Computed values

Calculations on the reaction SiC* → C* + Si* on Si-terminated C54-TiSi2(111) with r2SCAN+rVV10//rev-vdW-DF2 (remark: the same calculation in rev-vdW-DF2 missed its lab check) yield an activation barrier from the adsorbed reactant of 1.37 eV.
With RPBE//rev-vdW-DF2, we obtain for CN(ads) → C(ads) + N(ads) on RhAl(110) with Al/Rh termination an activation barrier from the adsorbed reactant of 2.84 eV.